First-principles data

| crystal | space group | theory | result |
|---|---|---|---|
| TlSc$_{3}$N | Pm$\bar{3}$m, No. 221 | DFT (r2SCAN) | electrical resistivity due to phonon scattering at room temperature in the direction of highest conductivity, calculated with r²SCAN 22.22 μΩ·cm; resistivity anisotropy ρ$_{max}$/ρ$_{min}$ (r2SCAN) 1; phonon-limited resistivity at 77 K from the Ziman formula (r2SCAN) 1.74 μΩ·cm; phonon-limited temperature coefficient of resistivity α (r2SCAN, 300 K) 0.42 % per K; Drude momentum relaxation time at room temperature calculated with r²SCAN 25.6 fs; r2SCAN plasma frequency 2.93 eV |
| In$_{5}$RhAc | P4/mmm, No. 123 | DFT (r2SCAN) | ρ 8.44 g/cm³; E$_{hull}$ (compound itself excluded from the hull) 6 meV/atom; cohesion energy 3.51 eV per atom; DOS(E$_{F}$) 0.34 per eV per atom |
| BeLi$_{2}$Se$_{2}$ | P$\bar{4}$m2, No. 115 | r²SCAN, of the electrons alone | linear birefringence 0.064; refr. index 2.325 |
| MgSr$_{2}$TeO$_{6}$ | I4/m, No. 87 | hybrid DFT (HSE06) | calculated E$_{g}$^dir 4.72 eV; ρ 5.66 g/cm³; E$_{hull}$ (compound itself excluded from the hull) -51 meV/atom |
| TaTi$_{2}$N | R$\bar{3}$m, No. 166 | DFT (r2SCAN) | ρ 8.77 g/cm³; E$_{hull}$ (compound itself excluded from the hull) 47 meV/atom; cohesion energy 6.58 eV per atom; DOS(E$_{F}$) 0.76 per eV per atom |
| NiCsP | Cmcm, No. 63 | r²SCAN+rVV10 | current spin polarization (I$_{maj}$ − I$_{min}$)/(I$_{maj}$ + I$_{min}$) 0.0 %; v$_{F}$ (rms) 6.51 10⁵ m/s; ρλ 35.0 10⁻¹⁶ Ω m²; best-axis ρλ product 11.7 10⁻¹⁶ Ω m²; ω$_{p}$,max 5.33 eV |
| Pd$_{2}$Mg$_{5}$Ca$_{2}$Na | P4/mbm, No. 127 | DFT (r2SCAN) | solar absorption efficiency of a flat surface 20 %; −ε$_{1}$/ε$_{2}$ at 633 nm 2.36; power reflection coefficient at 633 nm 82 %; luminous transmittance in daylight (10 nm film) 51 %; reflectance contrast between polarisations at 633 nm 2 points; principal plasma energy ratio ħω_p,mid/ħω_p,max 0.97 |
| CaIn2 | P63/mmc | r²SCAN+rVV10 | E$_{f}$ -0.60 eV per atom |